{"compound": "gaseous MoH(CO)2⁻", "system": "triplet, anion of: dicarbonylhydridomolybdenum", "method": "ωB97X-D3(BJ)", "remark": "a ground state's spin is unsure", "zero-point energy EZP [eV]": 0.551, "minimum harmonic frequency ω_min [cm^-1]": 119, "largest harmonic wavenumber [cm^-1]": 1936}
{"compound": "rutile TiO2 with 1 Sc for Ti and 1 interstitial Li in 8 formula units", "system": "lowest arrangement found, stress-free, space group P1, the ideal rutile cell's axes a ≤ b", "method": "PBEsol", "remark": "the same calculation in PBEsol on the r2SCAN+rVV10 structure missed its lab check", "electronic dielectric constant along a": 6.18, "electronic dielectric constant ε∞ along b": 6.40, "electronic (ion-clamped) permittivity along c": 7.52}
{"compound": "monoclinic hafnium oxide", "system": "silicon dopant on a hafnium site", "method": "r²SCAN", "nearest-neighbour distance dNN of Si (neighbour: O), charge -2 [Å]": 1.78, "magnitude of the Si displacement from its lattice site for defect charge -2 [Å]": 0.47}
{"compound": "theta-alumina", "space_group": "C2/m", "system": "vacancy on the oxygen sublattice, charge +1, spin 1/2, on the O site with 3 Al at a mean 1.83 Å, about Cs symmetry, nucleus: Al with 3 O at 1.74 to 1.77 Å, with the most spin", "method": "r2SCAN on HSE06 geometries", "remark": "this charge is never the stable one", "²⁷Al quadrupolar coupling constant [MHz]": 9.75, "atomic spin population (Voronoi partitioning) [electrons]": 0.421}
{"compound": "amorphous SiO2 with 4.1 OH per nm²", "system": "reaction O-H* + HfCp2Me2 → O-Hf(C5H5)2Me* + CH4 (HfCp2Me2 = bis(cyclopentadienyl)dimethylhafnium), 1.45 nm² cell", "method": "ωB97M-V//r2SCAN+rVV10", "remark": "not checked against measurements; one patch of a glass that a learned potential made; the slab has a lower form", "E(adsorbed products) − E(separated reactants) [eV]": -2.77, "overall reaction energy, separated reactants to separated products [eV]": -2.59, "gaseous product desorption energy [eV]": 0.18}
{"compound": "In2O3 (Ia-3) with Al on 3.12% of the In sites (9.5×10²⁰ cm⁻³)", "system": "periodic array of neutral dopants, site beside 6 O, at the undoped r2SCAN lattice, site symmetry -3, no spin-orbit coupling", "method": "LAK on r2SCAN geometries", "remark": "not checked against measurements; another form is close in energy, and other methods may prefer it", "zone-folding-corrected conduction-band group velocity relative to the undoped band's, at the Fermi level that one electron per dopant would give": 0.99, "conduction-band unfolding weight at the nominal Fermi energy for one electron per impurity [%]": 99, "Al contribution to the conduction band at the energy reached by filling it with one electron per dopant [%]": 0.5, "pre-doping CB weight on the replaced atom at EF for 1 e⁻ per dopant [%]": 1.8}
{"compound": "formation of AlH2* and Me-amd* from AlH2(Me-amd)* on the NiAl(110) surface terminated by aluminum and nickel", "system": "Me-amd: N,N'-dimethylacetamidinate", "method": "RPBE//rev-vdW-DF2", "reaction barrier measured from the adsorbed reactant [eV]": 1.38, "transition-state energy referenced to the vapor-phase reactant [eV]": 0.06}
{"compound": "SiH2F/Ir(111) adsorption system", "method": "RPBE//rev-vdW-DF2", "remark": "the same calculation in rev-vdW-DF2 missed its lab check", "reaction energy to form it from the gases HF, SiH4 and H2 [eV]": -1.72}
{"compound": "hydroxylated monoclinic ZrO2(-111) with 4.5 bridging OH/nm²", "system": "reaction OH* + CF3COOH → O2CCF3* + H2O (surface group's replacement), 1.33 nm² simulation cell", "method": "r2SCAN+rVV10", "remark": "not checked against measurements; a more strongly bound state lies off this path", "E_ads before reaction (negative = bound) [eV]": -1.32}
{"compound": "Si dangling bond (backed by two Ge and one O) with added SH near the interface of HfO2/SiO2 on Si0.75Ge0.25(001) strained to Si", "system": "d = 0.4 Å from interface 4 into Si0.75Ge0.25, lower Si0.75Ge0.25(001)/SiO2 interface", "method": "HISS", "remark": "one site in one model; the site was built around H, so may be tight; a lower structure may be missing; not checked against measurements", "passivation reaction energy (negative if exothermic) exchanging atoms with orthorhombic S8 and H2 molecules (Fermi level at mid-gap of Si0.75Ge0.25) [eV]": -2.28, "passivation reaction energy (negative if exothermic) from H2S, releasing 1/2 H2 (Fermi level at mid-gap of Si0.75Ge0.25) [eV]": -1.78}
{"compound": "Ta cluster with 3 atoms on Ti(0001)", "system": "lowest-energy isomer identified, without surface reaction", "method": "PBEsol", "remark": "the same calculation in r2SCAN+rVV10 missed its lab check; the program warned about an electronic state; the slab's magnetism may be an artefact", "Eb/n relative to isolated adatoms (positive = attractive) [eV]": 1.06, "formation energy per metal atom (reference: bulk metal) [eV]": 1.00, "binding energy per atom relative to free atoms (positive = bound) [eV]": 7.93}
{"compound": "gas-phase fragmentation of the V(SH)⁻ anion to V⁻ + SH", "method": "ωB97M-V//ωB97X-D3(BJ)", "remark": "not checked against measurements", "fragmentation energy at 0 K [eV]": 3.70}
{"compound": "bare TiN(100) slab", "system": "inhibitor layer of 1-octanethiol (bound by OctSH → C8H17S* + ½ H2), 1.78 nm² periodic slab model", "method": "r2SCAN+rVV10", "remark": "this method missed its lab check on layers' densities and losses", "mean reaction energy of the molecules added between 0 and 0.6 per nm² [eV]": -1.99, "mean reaction energy of the molecules added between 0.6 and 1.1 per nm² [eV]": -2.21, "mean reaction energy of the molecules added between 1.1 and 1.7 per nm² [eV]": -2.08, "mean reaction energy of the molecules added between 1.7 and 2.2 per nm² [eV]": -1.58, "mean reaction energy of the molecules added between 2.2 and 3.4 per nm² [eV]": -1.86, "mean reaction energy of the molecules added between 3.4 and 3.9 per nm² [eV]": -1.08}
{"compound": "gaseous AsS", "system": "name: arsenic monosulfide", "method": "ωB97M-V without VV10//ωB97X-D3(BJ)", "remark": "not checked against measurements", "isotropic static electronic polarizability [Å³]": 7.63}
{"compound": "the gas-phase dissociation Ti(NH2)2(NMe2) → Ti(NH2)2 + NMe2", "method": "B2GP-PLYP-D3(BJ)//ωB97X-D3(BJ)", "remark": "not checked against measurements", "bond dissociation energy at 0 K [eV]": 3.67}
{"compound": "pristine Ru(0001)", "system": "inhibitor layer of diethyl disulfide (bound by Et2S2 → 2 C2H5S*), 1.57 nm² supercell, coverage of 0.6 molecules/nm²", "method": "r2SCAN+rVV10", "van der Waals footprint of the molecules as a fraction of the surface area": 0.24, "widest opening diameter [Å]": 8.4, "average elevation of the molecules' outermost atoms above the surface [Å]": 4.9}
{"compound": "decomposition of chemisorbed or physisorbed AlI2 to surface-bound AlI and I on Al/Ir-terminated IrAl(110)", "method": "r2SCAN+rVV10//rev-vdW-DF2", "remark": "this method puts whole depositions too far uphill", "reaction energy with each species adsorbed separately [eV]": -0.61}
{"compound": "low-density a-InGaZnO4 (ρ = 5.53 g/cm³)", "system": "Ga atom (neighbours O at 1.83, 1.87, 1.88 and 2.34 Å; H at 1.69 Å; nearest metal Ga at 2.93 Å; 1.69 Å from the defect) at an O vacancy holding one H (charge +1; as H on metal; the missing O was bonded to 1 In, 1 Ga and 2 Zn; nearest metals Ga at 1.9 Å, Zn at 2.0 Å, In at 2.3 Å, Zn at 2.6 Å and Ga at 3.5 Å)", "method": "LAK on r2SCAN geometries", "remark": "such values missed their lab check; a learned potential made the glass", "⁷¹Ga C_Q [MHz]": 20.3, "EFG tensor asymmetry": 0.53}
{"compound": "amorphous Ga-Zn oxide (Ga:Zn = 1:5)", "system": "O atom (bonded to 1 Ga and 2 Zn; 3.29 Å from the defect) at an O vacancy holding two H (charge +2; as one H on metal and a hydroxyl; the missing O was bonded to 4 Zn; nearest metals Zn at 2.1 Å, Zn at 2.2 Å, Zn at 2.3 Å, Zn at 2.8 Å and Zn at 3.7 Å)", "method": "LAK on r2SCAN geometries", "remark": "such values missed their lab check; a learned potential made the glass", "¹⁷O quadrupolar coupling constant C_Q [MHz]": 5.49}
{"compound": "Si(100)-(2×1), with one H on each dimer atom", "system": "band of the Ru-C stretch of CH bonded to two C and Ru (mixed with the motion of the slab's own bonds; Ru-Si stretch of Si bonded to Ru and four Si; the lower in wavenumber of 2 such; one mode per cell) at the reacting site after the step Si-H* + RuCp2 → Si-Ru(C5H5)* + CpH, 1.2 nm² cell", "method": "PBEsol", "remark": "not checked against measurements; the product may have lower forms; less sure, as it couples to atoms that were held; rough, from few k-points", "per-cell infrared absorption intensity summed over x and y in the surface plane [km/mol]": 7.1}
{"compound": "4H-silicon carbide", "space_group": "P6_3mc", "system": "oxygen dopant on a carbon site, at the 2b Wyckoff position with 4 Si nearest neighbours, average distance 1.88 Å", "method": "DD-RSH-CAM", "remark": "a further charge may be stable", "highest stable charge state [e]": 2, "lowest stable charge state [e]": 0.00}
{"compound": "amorphous mixed oxide of indium, gallium and zinc in the atomic proportions 10:1:1", "system": "60 In atoms, melt-quench model no. 1, without defects", "method": "r²SCAN", "remark": "such values missed their lab check, which had only other elements; a learned potential made the glass", "site-averaged absolute value of C_Q for ¹¹⁵In (all In sites) [MHz]": 191, "average absolute nuclear quadrupole coupling constant (C_Q) of ¹¹⁵In for the 30 sites with 5-fold oxygen coordination [MHz]": 199, "average absolute nuclear quadrupole coupling constant (C_Q) of ¹¹⁵In for the 29 sites with 6-fold oxygen coordination [MHz]": 176}
{"compound": "amorphous mixed oxide of indium, gallium and zinc in the atomic proportions 2:1:2", "system": "O atom (bonded to 1 In, 1 Ga and 2 Zn; 3.85 Å from the defect) at interstitial H (charge -1; as a hydroxyl; nearest metals Zn at 2.6 Å, In at 2.7 Å, In at 2.7 Å, In at 2.8 Å and Zn at 3.0 Å)", "method": "HSE06 on r2SCAN geometries", "remark": "such values missed their lab check; a learned potential made the glass; metals trap two of the electrons, and in HSE06 such forms are almost never as stable as charge +1; includes a lasting rearrangement of the glass", "¹⁷O quadrupolar coupling constant C_Q [MHz]": -2.51}
{"compound": "SiBr4* on Si-terminated C54-TiSi2(111)", "method": "optB88-vdW//rev-vdW-DF2", "remark": "the same calculation in rev-vdW-DF2 missed its lab check", "adsorption energy E_ads (negative = bound) [eV]": -0.60, "reaction energy to form it from the gases HBr, SiH4 and H2 [eV]": -3.69}
{"compound": "gas-phase dissociative ionization e⁻ + AlMe(NMe2)2 → AlMe(NMe2) + NMe2⁺ + 2 e⁻", "method": "PBE0-D3(BJ)//ωB97X-D3(BJ)", "remark": "not checked against measurements; a ground state's spin is unsure; the ion is taken intact, though it has a lower isomer", "thermodynamic threshold energy at 0 K [eV]": 12.37}
{"compound": "gaseous Zn(allyl)2⁺", "system": "doublet, cation of: bis(allyl)zinc", "method": "ωB97X-D3(BJ)", "q_Hirshfeld(Zn) [e]": 0.59, "Hirshfeld charge on each allyl ligand [e]": 0.20, "Zn Hirshfeld spin population": 0.02, "Hirshfeld spin population on each allyl ligand": 0.49}
{"compound": "the gas-phase oxidative addition W(CO)5 + HI → WHI(CO)5", "method": "CCSD(T)//ωB97X-D3(BJ)", "remark": "the same calculation in ωB97M-V missed its lab check on transition metals' reaction enthalpies", "H(products) − H(reactants) at 298 K [kJ mol⁻¹]": -145.5}
{"compound": "overlayer of CHC on Si-terminated Mo3Si(110)", "system": "periodic surface cell of 1.35 square nanometres", "method": "RPBE//rev-vdW-DF2", "remark": "not checked against measurements; the surface itself rearranges; at best metastable in rev-vdW-DF2; a forced packing, past saturation", "average formation energy per adsorbed species at 12.6 per square nanometre, relative to CH4 and H2 in the gas phase [eV]": 4.36, "average formation energy per adsorbed species at 13.3 per square nanometre, relative to CH4 and H2 in the gas phase [eV]": 4.83}
{"compound": "gaseous WF6(NHMe2)", "system": "name: (dimethylamine)hexafluorotungsten", "method": "ωB97M-V without VV10//ωB97X-D3(BJ)", "permanent electric dipole moment [D]": 5.90}
{"compound": "gas-phase encounter complex of HfI4 and Si(NH2)(OSiH3)3 leading to Hf(NH2)I3 and SiI(OSiH3)3", "system": "singlet; second reactant: a molecular model of an amino group on oxide; surface modeled: silicon oxynitride", "method": "PW6B95-D3(BJ)//ωB97X-D3(BJ)", "remark": "not checked against measurements", "298 K enthalpy referenced to the isolated reactants [kJ mol⁻¹]": -135.6}
{"compound": "a-SiC:H with 42 at.% H (modeled as Si40C44H60)", "system": "reaction Si-Si + HCl → Si-Cl + H-Si of one molecule with one Si-Si bond, at one 2.39 Å bond picked as typical, with the attacked Si bonded to 2 C and 2 Si, and the leaving Si to 1 H, 2 C and 1 Si at angles of 98°, 116° and 116° to the bond", "method": "r2SCAN+rVV10", "remark": "not checked against measurements; the glass is a bond-switching model", "pre-reactive complex energy relative to the separated reactants (free molecule and empty glass) [eV]": 0.19}
{"compound": "cyclo[C(CH2CH3)(SiCl)CHCHCHCH] adsorbed on Ru/Si-terminated CsCl-type RuSi(110)", "method": "optB88-vdW//rev-vdW-DF2", "remark": "the same calculation in rev-vdW-DF2 missed its lab check", "ΔE_form (ref. CH4(g), SiH4(g), HCl(g), H2(g)) [eV]": 4.55}